DFT results

Calculations on Ca₄Pt₃ (101̄1) (R3̄m) (12.4-Å-thick slab) with PBEsol yield a computed Eg of 0.00 eV. With PBEsol+D3(BJ)-ATM, we obtain for Ba₂P (001) (Fd3̄m) (13.1-Å-thick slab) a computed Eg of 0.00 eV. With HSE03, we obtain for Pd₂Bi (Cmc2₁) a computed Eg of 0.00 eV. In the lab, Pd2Bi (B8_1, P63/mmc) shows a band gap of 0 eV (a metal, no gap). Calculations on CaBi2O4 (Fdd2) with PBEsol yield a computed Eg of 1.27 eV. Calculations on HgZn₄Te₅ (112̄0) (R3m) (8.7-Å-thick slab) with HSE06 yield a computed Eg of 2.16 eV. Calculations on ScRhPtSn (100) (I4̄m2) (6.3-Å-thick slab) with HSE06 yield a computed Eg of 0.00 eV. Calculations on Fe₄Si₃Ge₅ (C2) with PBEsol (remark: doubtful: the gap is so narrow that the bands may be crossed or inverted) yield a computed Eg of 0.05 eV. Calculations on Ta₂Mo₉ (P1̄) with LDA yield a computed Eg of 0.00 eV. Calculations on HfTi11N16 (Pm) with r²SCAN yield a computed Eg of 0.44 eV. With LDA, we obtain for AlInGaTe3 (C2/m) a computed Eg of 0.00 eV. Calculations on theta-Al₂O₃ with PBEsol+D3(BJ) yield a computed Eg of 4.66 eV. When Al2O3 (C2/m) is measured, the band gap is 7.4 eV (θ). With PBEsol, we obtain for a (110) thin film of ScTiCo₂ (t ≈ 8 Å, outermost Sc atoms replaced with Y) a computed Eg of 0.00 eV. Calculations on In₃GaSe₄ (Cm) with B3LYP yield a computed Eg of 1.39 eV. With HISS, we obtain for a (100) film of BaAgSb (about 7 Å thick (on the ordered crystal's own axes), with Au for the outermost Ag) a computed Eg of 0.00 eV. Calculations on Al₂B₂P₃As (112̄0) (P3m1) (8.8-Å-thick slab) with r²SCAN yield a computed Eg of 1.07 eV. With HISS, we obtain for a (001) thin film of Ta₃Mo (≈11-Å-thick layer, film plane {332} in the underlying cubic frame) a computed Eg of 0.00 eV. Calculations on RuNi₄ (110) (I4/m) (7.9-Å-thick slab) with LDA yield a computed Eg of 0.00 eV. With GW (G₀W₀@HSE06), we obtain for Ag4In2SbAsSe8 (Cm) a computed Eg of 2.08 eV. Calculations on MgB (112̄0) (R3̄m) (6.2-Å-thick slab) with HSE06 yield a computed Eg of 0.00 eV. Calculations on WRu₄ (I4/m) with r²SCAN yield a computed Eg of 0.00 eV. Calculations on Ti₄InC₂P (P6̄m2) with HSE06 yield a computed Eg of 0.00 eV. Calculations on WMoGe2Si2 (Amm2) with LDA yield a computed Eg of 0.00 eV. With HSE06, we obtain for the (100) surface of Rb2PdSe2 (Immm) (7.6 Å film) a computed Eg of 0.87 eV. Calculations on Ba₃RaTe₄ (Pm3̄m) with PBEsol yield a computed Eg of 1.52 eV.